{"compound": "electron-induced heterolytic cleavage AsI2 → AsI⁺ + I⁻ in the gas phase", "method": "CCSD(T)//ωB97X-D3(BJ)", "remark": "not checked against measurements", "thermodynamic threshold energy at 0 K [eV]": 7.30}
{"compound": "the reaction CCCC* → 2 C2* on Si-terminated C54-TiSi2(111)", "method": "optB88-vdW//rev-vdW-DF2", "remark": "not checked against measurements; the surface itself rearranges", "reaction energy with each species adsorbed separately [eV]": 0.31}
{"compound": "dissociation step *CH2NH → *CH2 + *NH on the (111) facet of Al3Sc terminated by both Al and Sc", "method": "rev-vdW-DF2", "remark": "not checked against measurements", "reaction energy with each species adsorbed separately [eV]": -1.10}
{"compound": "reaction Al(hfac)(CH3)2* → Al(CH3)2* + hfac* on Rh(111)", "system": "hfac: hexafluoroacetylacetonate", "method": "rev-vdW-DF2", "remark": "this method missed its lab check; a bond is so stretched that an adsorbate may be little more than its pieces; DFT didn't follow the whole path", "forward barrier E_a,fwd, referenced to the adsorbed reactant [eV]": 1.05}
{"compound": "P at the coincidence boundary between Mo (001) and TiN (001)", "system": "one solute atom per 0.79 nm², matched at 8:9 surface cells, rotated by 45°, TiN strained by -0.7% and -0.7%", "method": "DFT-r2SCAN", "remark": "not checked against measurements; an idealized interface, with no sites tried inside the TiN", "segregation energy at the most stable site, relative to a substitutional site in bulk Mo (negative = favorable segregation) [eV]": -2.61}
{"compound": "bare Ru(0001) surface", "system": "C atom (in C5O5W; bonded to O and W, and to 3 Ru of the surface) of reacted W(CO)6 (split into C5O5W (on Ru) and CO (on Ru)), coverage 0.99 per nm²", "method": "PBEsol ΔSCF on r2SCAN+rVV10 geometries", "remark": "its lab check passed, but had no case like this; other products may be lower", "E_B(C 1s) (E_F = 0, calibrated to one experimental line) [eV]": 285.26}
{"compound": "polar orthorhombic (Pca21) ZrO2 with Ge on 6.25% of the cation sites", "system": "(001) film at 0% biaxial strain, one quasi-random Zr30Ge2O64 cell, uniform polarization reversal with the polar and spacer layers swapping roles", "method": "DFT (LDA)", "remark": "not checked against measurements", "energy barrier for polarization reversal [meV per formula unit]": 16.4, "energy difference between the reversed and initial states at fixed dopant positions [meV per formula unit]": 0.0, "half of the polarisation reversal 2P_s along the c-axis [μC/cm2]": 47.2}
{"compound": "biaxially strained (−1.5%) clean Si(001)-(2×1)", "system": "reaction SiH2Cl2(g) → SiHCl2* + H* (dissociative adsorption) at the two atoms of one dimer (bare Si and bare Si), 2.29 nm² cell", "method": "RPBE//r2SCAN+rVV10", "remark": "not checked against measurements", "ΔE_ads before reaction (negative if bound) [eV]": 0.18, "reaction energy from separated reactants to product [eV]": -1.60}
{"compound": "the gas-phase reaction Hf(CH3)2Cp2 + B(OH)(OSiH3)2 → Hf(OB(OSiH3)2)(CH3)2Cp + CpH", "system": "second reactant: a molecular model of boron's hydroxyl; surface modeled: silica", "method": "ωB97M-V//ωB97X-D3(BJ)", "Eckart tunnelling factor κ at 100 °C for the highest TS": 3.2, "Eckart tunnelling factor κ at 200 °C for the highest TS": 2, "Eckart tunnelling factor κ at 300 °C for the highest TS": 1.6, "Eckart tunnelling factor κ at 400 °C for the highest TS": 1.4}
{"compound": "SnH2(CF3) + H⁺ + 2e⁻ channel in the electron ionization of gas-phase SnH3(CF3)", "method": "r2SCAN-D4//ωB97X-D3(BJ)", "remark": "not checked against measurements", "thermodynamic threshold energy at 0 K [eV]": 16.71}
{"compound": "In-Ga-O in the amorphous phase (In:Ga at. ratio 1:1)", "system": "In atom (neighbours O at 2.12, 2.15, 2.18, 2.20, 2.26 and 2.34 Å; nearest metal Ga at 3.05 Å; 4.8 Å from the defect) at an O vacancy (charge +1; the missing O was bonded to 1 In and 2 Ga; nearest metals Ga at 1.7 Å, Ga at 1.8 Å, In at 2.5 Å, In at 3.5 Å and In at 3.8 Å)", "method": "DFT-r2SCAN", "remark": "a learned potential made the glass; this form is never the stable one in HSE06", "local s spin magnetization inside the PAW sphere [electrons]": 0.002, "l = 1 projected spin population in the atom's PAW augmentation sphere [electrons]": 0.001, "d-orbital spin population in the atom's PAW sphere [electrons]": 0.001}
{"compound": "intermetallic Al3Li", "space_group": "Pm-3m", "system": "antisite mixing between the sublattices, long-range order parameter 0.00, where 1 is ordered and 0 random", "method": "DFT-PBEsol", "density ρ [g cm⁻³]": 2.25, "volumetric strain with respect to the ideal crystal with an equal number of sites (error bar of at least 0.5 percentage points) [%]": 1.4}
{"compound": "In-Ga-Zn oxide (amorphous, 2:2:1 metal atomic ratio)", "system": "O atom (bonded to 3 In and 1 Ga; 2.67 Å from the defect) at interstitial H (charge -1; as H on metal; nearest metals In at 1.8 Å, In at 2.1 Å, Ga at 3.3 Å, Zn at 3.4 Å and In at 3.6 Å)", "method": "DFT-r2SCAN", "remark": "such values missed their lab check; a learned potential made the glass; usually not the lowest form at this charge; the sign means little, as η is near 1", "NQCC C_Q for ¹⁷O [MHz]": -2.05, "asymmetry η_Q of the quadrupole coupling tensor": 0.99}
{"compound": "outward hopping of atomic nitrogen at Si-terminated tetragonal MoSi2(112)", "system": "1.2 N atoms/nm², from its most stable site up to 2.15 Å deep to that on the surface", "method": "r2SCAN+rVV10 + harmonic transition-state theory on rescaled rev-vdW-DF2 geometries and vibrations", "remark": "not checked against measurements", "decadic logarithm of the 200 °C rate coefficient in s⁻¹": 8.9, "decadic logarithm of the 300 °C rate coefficient in s⁻¹": 9.6, "decadic logarithm of the 400 °C rate coefficient in s⁻¹": 10.2}
{"compound": "In-Ga-Zn oxide (amorphous, 1:3:2 metal atomic ratio)", "system": "O atom (bonded to 1 In and 2 Ga; 3.55 Å from the defect) at an O vacancy (charge +2; the missing O was bonded to 2 In and 1 Zn; nearest metals In at 2.2 Å, In at 2.5 Å, Zn at 2.7 Å, Ga at 3.4 Å and Ga at 3.5 Å)", "method": "HSE06 on r2SCAN geometries", "remark": "such values missed their lab check; a learned potential made the glass; includes a lasting rearrangement of the glass", "NQCC C_Q for ¹⁷O [MHz]": -2.88}
{"compound": "the aqueous cleavage of the Si-O bond of SiF3-OAs(OH)2 (a cluster model of arsenic-doped oxide) by OH⁻", "system": "3 further explicit waters, etchant at 1 mol/L, associative path", "method": "LC-ωPBE-D3(BJ)/SMD//B3LYP-D4", "remark": "this method missed its lab check", "Gibbs energy ΔG at 25 °C of the third intermediate (an adduct) referenced to infinitely separated reactants [kJ/mol]": -36.1, "Gibbs free energy of the fourth intermediate (adduct) relative to the separated reactants at 25 °C [kJ/mol]": -12.7, "Gibbs free energy of the product complex relative to the separated reactants at 25 °C [kJ/mol]": -67.3}